First-principles data

[r2SCAN meta-GGA] Sc6Au2CO in Fm-3m: oxygen electric field gradient (Vzz) = 0.00 ×10²¹ V/m²
[r²SCAN+rVV10] C8H7IO in Cc: oxygen electric field gradient (Vzz) = -17.5 ×10²¹ V/m², EFG asymmetry parameter η at the O site = 0.23, modulus of the oxygen nuclear quadrupole coupling e²Qq/h = 10.9 MHz, highest zero-field quadrupole resonance frequency of the O nuclei = 3.22 MHz, iodine electric field gradient (Vzz) = 111 ×10²¹ V/m², EFG asymmetry parameter η at the I site = 0.12
[r²SCAN+rVV10] K3Y2BiS6 in C2/m: yttrium electric field gradient (Vzz) = 1.86 ×10²¹ V/m², EFG asymmetry parameter η at the Y site = 0.00, bismuth electric field gradient (Vzz) = -4.65 ×10²¹ V/m², EFG asymmetry parameter η at the Bi site = 0.01, modulus of the bismuth nuclear quadrupole coupling e²Qq/h = 47.4 MHz, highest zero-field quadrupole resonance frequency of the Bi nuclei = 7.90 MHz
[r2SCAN meta-GGA] HfZr3Sb4 in P3m1: hafnium electric field gradient (Vzz) = -9.25 ×10²¹ V/m², EFG asymmetry parameter η at the Hf site = 0.00, modulus of the hafnium nuclear quadrupole coupling e²Qq/h = 754 MHz, highest zero-field quadrupole resonance frequency of the Hf nuclei = 161 MHz
[r2SCAN meta-GGA] NiPd5Zn6 in Cmmm: nickel electric field gradient (Vzz) = 1.59 ×10²¹ V/m², EFG asymmetry parameter η at the Ni site = 0.06, modulus of the nickel nuclear quadrupole coupling e²Qq/h = 6.25 MHz, highest zero-field quadrupole resonance frequency of the Ni nuclei = 3.12 MHz
[r2SCAN meta-GGA] Li3Y3SnS8 in R-3m: tin electric field gradient (Vzz) = -1.34 ×10²¹ V/m², EFG asymmetry parameter η at the Sn site = 0.00
[r²SCAN+rVV10] Li2ScInCl6 in R-3: lithium electric field gradient (Vzz) = 0.006 ×10²¹ V/m², EFG asymmetry parameter η at the Li site = 0.00, modulus of the lithium nuclear quadrupole coupling e²Qq/h = 0.0057 MHz, highest zero-field quadrupole resonance frequency of the Li nuclei = 0.0029 MHz, scandium electric field gradient (Vzz) = 0.36 ×10²¹ V/m², EFG asymmetry parameter η at the Sc site = 0.00
[r²SCAN+U] Cs2VF6 in Immm: cesium electric field gradient (Vzz) = -0.85 ×10²¹ V/m², EFG asymmetry parameter η at the Cs site = 0.34, modulus of the cesium nuclear quadrupole coupling e²Qq/h = 0.070 MHz, highest zero-field quadrupole resonance frequency of the Cs nuclei = 0.015 MHz, vanadium electric field gradient (Vzz) = 11.2 ×10²¹ V/m², EFG asymmetry parameter η at the V site = 0.14
[r2SCAN meta-GGA] Ni4Sb3Se5 in R3: antimony electric field gradient (Vzz) = 27.1 ×10²¹ V/m², EFG asymmetry parameter η at the Sb site = 0.22, modulus of the antimony nuclear quadrupole coupling e²Qq/h = 355 MHz, highest zero-field quadrupole resonance frequency of the Sb nuclei = 106 MHz
[r2SCAN meta-GGA] Sc3PTe2 in C2/c: phosphorus electric field gradient (Vzz) = -1.19 ×10²¹ V/m², EFG asymmetry parameter η at the P site = 0.25
[r2SCAN meta-GGA] LaY2Cu2Ga2 in R-3m: copper electric field gradient (Vzz) = 7.02 ×10²¹ V/m², EFG asymmetry parameter η at the Cu site = 0.00, modulus of the copper nuclear quadrupole coupling e²Qq/h = 37.3 MHz, highest zero-field quadrupole resonance frequency of the Cu nuclei = 18.7 MHz, gallium electric field gradient (Vzz) = 4.81 ×10²¹ V/m², EFG asymmetry parameter η at the Ga site = 0.00
[r²SCAN+rVV10] CH8BN in Pnma: carbon electric field gradient (Vzz) = 3.34 ×10²¹ V/m², EFG asymmetry parameter η at the C site = 0.01, boron electric field gradient (Vzz) = 1.46 ×10²¹ V/m², EFG asymmetry parameter η at the B site = 0.11, modulus of the boron nuclear quadrupole coupling e²Qq/h = 1.43 MHz, highest zero-field quadrupole resonance frequency of the B nuclei = 0.718 MHz
[r2SCAN meta-GGA] YZrAs2 in R-3m: yttrium electric field gradient (Vzz) = 0.68 ×10²¹ V/m², EFG asymmetry parameter η at the Y site = 0.00, zirconium electric field gradient (Vzz) = -1.57 ×10²¹ V/m², EFG asymmetry parameter η at the Zr site = 0.00, modulus of the zirconium nuclear quadrupole coupling e²Qq/h = 6.67 MHz, highest zero-field quadrupole resonance frequency of the Zr nuclei = 2.00 MHz
[r2SCAN meta-GGA] YAgZn10 in Pmmm: yttrium electric field gradient (Vzz) = -1.83 ×10²¹ V/m², EFG asymmetry parameter η at the Y site = 0.32, silver electric field gradient (Vzz) = 3.53 ×10²¹ V/m², EFG asymmetry parameter η at the Ag site = 0.10
[r2SCAN meta-GGA] CaAu9Bi2 in R-3m: calcium electric field gradient (Vzz) = 1.86 ×10²¹ V/m², EFG asymmetry parameter η at the Ca site = 0.00, modulus of the calcium nuclear quadrupole coupling e²Qq/h = 1.83 MHz, highest zero-field quadrupole resonance frequency of the Ca nuclei = 0.393 MHz, bismuth electric field gradient (Vzz) = -5.10 ×10²¹ V/m², EFG asymmetry parameter η at the Bi site = 0.00
[r2SCAN meta-GGA] ZrNiAs in P-6m2: zirconium electric field gradient (Vzz) = 1.12 ×10²¹ V/m², EFG asymmetry parameter η at the Zr site = 0.00, modulus of the zirconium nuclear quadrupole coupling e²Qq/h = 4.75 MHz, highest zero-field quadrupole resonance frequency of the Zr nuclei = 1.42 MHz, nickel electric field gradient (Vzz) = -1.96 ×10²¹ V/m², EFG asymmetry parameter η at the Ni site = 0.00
[r2SCAN meta-GGA] CaZn2GaAl in I-4m2: aluminum electric field gradient (Vzz) = -1.63 ×10²¹ V/m², EFG asymmetry parameter η at the Al site = 0.00, modulus of the aluminum nuclear quadrupole coupling e²Qq/h = 5.78 MHz, highest zero-field quadrupole resonance frequency of the Al nuclei = 1.74 MHz
[r2SCAN meta-GGA] HfGe in P6_3/mmc: hafnium electric field gradient (Vzz) = -6.44 ×10²¹ V/m², EFG asymmetry parameter η at the Hf site = 0.00, modulus of the hafnium nuclear quadrupole coupling e²Qq/h = 525 MHz, highest zero-field quadrupole resonance frequency of the Hf nuclei = 112 MHz, germanium electric field gradient (Vzz) = 13.7 ×10²¹ V/m², EFG asymmetry parameter η at the Ge site = 0.00
[r2SCAN meta-GGA] NiNb3S6 in P6322: nickel electric field gradient (Vzz) = -1.04 ×10²¹ V/m², EFG asymmetry parameter η at the Ni site = 0.17, modulus of the nickel nuclear quadrupole coupling e²Qq/h = 4.07 MHz, highest zero-field quadrupole resonance frequency of the Ni nuclei = 2.04 MHz, sulfur electric field gradient (Vzz) = 4.21 ×10²¹ V/m², EFG asymmetry parameter η at the S site = 0.42
[r2SCAN meta-GGA] Ag6In2Sn in P-1: tin electric field gradient (Vzz) = 5.26 ×10²¹ V/m², EFG asymmetry parameter η at the Sn site = 0.32
[r2SCAN meta-GGA] Ba3Rh2HfO9 in P-3m1: rhodium electric field gradient (Vzz) = 1.07 ×10²¹ V/m², EFG asymmetry parameter η at the Rh site = 0.00, hafnium electric field gradient (Vzz) = 0.20 ×10²¹ V/m², EFG asymmetry parameter η at the Hf site = 0.00, modulus of the hafnium nuclear quadrupole coupling e²Qq/h = 16.7 MHz, highest zero-field quadrupole resonance frequency of the Hf nuclei = 3.57 MHz
[r2SCAN meta-GGA] ThB2C in R-3m: boron electric field gradient (Vzz) = -0.98 ×10²¹ V/m², EFG asymmetry parameter η at the B site = 0.93, modulus of the boron nuclear quadrupole coupling e²Qq/h = 0.962 MHz, highest zero-field quadrupole resonance frequency of the B nuclei = 0.546 MHz, carbon electric field gradient (Vzz) = 3.21 ×10²¹ V/m², EFG asymmetry parameter η at the C site = 0.36
[r2SCAN meta-GGA] La2Pt4Ga5 in Fmmm: lanthanum electric field gradient (Vzz) = 16.8 ×10²¹ V/m², EFG asymmetry parameter η at the La site = 0.44, modulus of the lanthanum nuclear quadrupole coupling e²Qq/h = 83.8 MHz, highest zero-field quadrupole resonance frequency of the La nuclei = 17.6 MHz
[r2SCAN meta-GGA] Li3YSc2Se6 in C2/m: yttrium electric field gradient (Vzz) = 0.80 ×10²¹ V/m², EFG asymmetry parameter η at the Y site = 0.35, scandium electric field gradient (Vzz) = -0.185 ×10²¹ V/m², EFG asymmetry parameter η at the Sc site = 0.43, modulus of the scandium nuclear quadrupole coupling e²Qq/h = 0.983 MHz, highest zero-field quadrupole resonance frequency of the Sc nuclei = 0.207 MHz
[r²SCAN+rVV10] Na2LiI3 in Immm: sodium electric field gradient (Vzz) = 0.052 ×10²¹ V/m², EFG asymmetry parameter η at the Na site = 0.19, modulus of the sodium nuclear quadrupole coupling e²Qq/h = 0.132 MHz, highest zero-field quadrupole resonance frequency of the Na nuclei = 0.066 MHz, lithium electric field gradient (Vzz) = 0.018 ×10²¹ V/m², EFG asymmetry parameter η at the Li site = 0.61
[r2SCAN meta-GGA] BaPdP in P213: barium electric field gradient (Vzz) = -4.78 ×10²¹ V/m², EFG asymmetry parameter η at the Ba site = 0.00, modulus of the barium nuclear quadrupole coupling e²Qq/h = 27.3 MHz, highest zero-field quadrupole resonance frequency of the Ba nuclei = 13.6 MHz, phosphorus electric field gradient (Vzz) = -1.70 ×10²¹ V/m², EFG asymmetry parameter η at the P site = 0.00
[r²SCAN+rVV10] Rb5OBr in C2/c: oxygen electric field gradient (Vzz) = 1.54 ×10²¹ V/m², EFG asymmetry parameter η at the O site = 0.47, modulus of the oxygen nuclear quadrupole coupling e²Qq/h = 0.951 MHz, highest zero-field quadrupole resonance frequency of the O nuclei = 0.274 MHz, bromine electric field gradient (Vzz) = 2.28 ×10²¹ V/m², EFG asymmetry parameter η at the Br site = 0.54
[r2SCAN meta-GGA] CaCuZn3 in Cmcm: calcium electric field gradient (Vzz) = 1.34 ×10²¹ V/m², EFG asymmetry parameter η at the Ca site = 0.14, modulus of the calcium nuclear quadrupole coupling e²Qq/h = 1.32 MHz, highest zero-field quadrupole resonance frequency of the Ca nuclei = 0.282 MHz, copper electric field gradient (Vzz) = -1.37 ×10²¹ V/m², EFG asymmetry parameter η at the Cu site = 0.74
[r2SCAN meta-GGA] Y3MgN in Pm-3m: yttrium electric field gradient (Vzz) = -13.1 ×10²¹ V/m², EFG asymmetry parameter η at the Y site = 0.00, magnesium electric field gradient (Vzz) = 0.00 ×10²¹ V/m², nitrogen electric field gradient (Vzz) = 0.00 ×10²¹ V/m²
[r2SCAN meta-GGA] LaNiPdSbAs in P4/nmm: arsenic electric field gradient (Vzz) = -8.86 ×10²¹ V/m², EFG asymmetry parameter η at the As site = 0.00, modulus of the arsenic nuclear quadrupole coupling e²Qq/h = 66.6 MHz, highest zero-field quadrupole resonance frequency of the As nuclei = 33.3 MHz
[r2SCAN meta-GGA] CaMg3Cu2 in P6/mmm: copper electric field gradient (Vzz) = 1.65 ×10²¹ V/m², EFG asymmetry parameter η at the Cu site = 0.10, modulus of the copper nuclear quadrupole coupling e²Qq/h = 8.79 MHz, highest zero-field quadrupole resonance frequency of the Cu nuclei = 4.40 MHz
[r²SCAN+rVV10] TlScSe2 in P63/mmc: thallium electric field gradient (Vzz) = -9.05 ×10²¹ V/m², EFG asymmetry parameter η at the Tl site = 0.00, scandium electric field gradient (Vzz) = -0.051 ×10²¹ V/m², EFG asymmetry parameter η at the Sc site = 0.00, modulus of the scandium nuclear quadrupole coupling e²Qq/h = 0.273 MHz, highest zero-field quadrupole resonance frequency of the Sc nuclei = 0.059 MHz